Calculated properties

Compound  Symmetry  Theory  VB1–VB2 splitting [eV]
Tl4AtBr3  #65  r2SCAN+rVV10  0.09